{"formula": "clean strained Si(001)-(2×1), ε∥ = −3.0%", "case": "reaction Bi (second layer) + Si (top layer) → Bi (top layer) + Si (second layer) (direct exchange between the top two layers; the two bonded atoms swap places directly, with no adatom or vacancy to help), 2.22 nm² simulation cell", "xc": "transition-state theory on RPBE//r²SCAN+rVV10", "remark": "not checked against measurements", "log k (base 10, s⁻¹) relative to an intermediate as the starting state, T = 400 °C": 9.3, "log k (base 10, s⁻¹) relative to an intermediate as the starting state, T = 600 °C": 10.2, "log k (base 10, s⁻¹) relative to an intermediate as the starting state, T = 800 °C": 10.7, "log k (base 10, s⁻¹) relative to an intermediate as the starting state, T = 1000 °C": 11.1}
{"formula": "a-InGaZnO (In:Ga:Zn = 3:2:1)", "case": "O atom (bonded to 1 In and 2 Ga at 1.83 to 2.08 Å), defect-free, melt-quenched sample 2", "xc": "r2SCAN", "remark": "such values missed their lab check; a learned potential made the glass", "¹⁷O quadrupolar coupling constant C_Q [MHz]": 5.00, "quadrupolar asymmetry parameter ηQ": 0.17}